Calculated properties

[GW (G0W0@r²SCAN)] BaCaGeS4 [P2_1/m], -2% strain applied along the [100] axis: calculated energy band gap = 4.28 eV
[GGA-PBEsol] ordered ZnS0.5Se0.25Te0.25 [Pm], (001) biaxial strain, ε = -0.8%: volume = 21.9 A^3/atom
[GLLB-SC] ordered Si0.5Sn0.5 [I-4], (001) biaxial strain, ε∥ = +1.6%, ε⊥ = 0: me* = 0.14 m_e
[HSE06 hybrid DFT] LaCrCl2F4 [I4/mmm], spins alternating (110) planes (remark: doubtful: it includes the strain energy of another functional's geometry): E − E(FM start) = -1.84 meV per Cr atom
[r2SCAN meta-GGA] LaCuAg3Si2 [Amm2], -1.5% biaxial strain in the (001) plane (remark: doubtful): strain energy Es = 3.152 meV per atom
[optB86b-vdW] Ca3HgO [Pm-3m]: bulk modulus B = 55 GPa
[PBEsol+D3(BJ)] BaPb2 [P-3m1]: volume = 34.5 A^3/atom
[MACE-MPA-0 (machine-learned potential)] HoY2O4I [P4/mmm] (remark: without LO-TO splitting): maximum zone-center phonon frequency (no LO-TO splitting) = 550 cm^-1
[GGA-PBEsol] ordered HfGa0.75Al0.25 [Pmm2]: volume = 18.3 A^3/atom
[r2SCAN meta-GGA] CuCo5 [Cmmm], +0.75% biaxial strain in the (100) plane: total magnetic moment per atom = 1.55 μB per atom
[PET-OMat-S (machine-learned potential)] Ru2CuAl6 [C2/c], -1% strain applied along the [010] axis: strain energy Es = 0.381 meV per atom, σ_uniaxial (tensile > 0) = -0.664 GPa
[LAK] ordered Zr0.5Ti0.5Pd [P4/mmm], (001) biaxial strain, ε = -0.5%: calculated energy band gap = 0.00 eV